We ran r2SCAN on Cr2ZrO8 (space group #31) and found that its specific heat at constant volume at 298 K is 0.611 J/g·K. We ran r2SCAN+rVV10 on Te2O3F2 (space group P-1) and found that its specific heat at constant volume at 298 K is 0.410 J/g·K.